Calculated properties

## cubic Ba2MnTeO6 (space group Fm-3m, cubic), +1.5% biaxial strain parallel to (001), zero out-of-plane strain
HSE06 results
remark: not the ground state
theoretical band-gap energy: 2.25 eV

## ilmenite-type ZnSiO3 (space group R-3, rhombohedral), pressure: 5 GPa
PBEsol results
theoretical band-gap energy: 4.14 eV

## tetragonal TiRh2Al3 (space group P4/mmm, tetragonal), under biaxial strain of +1.5% in the (001) plane
PBEsol results
theoretical band-gap energy: 0.00 eV

## orthorhombic Pd5Al3 (space group Cmmm, orthorhombic)
HSE06 results
theoretical band-gap energy: 0.00 eV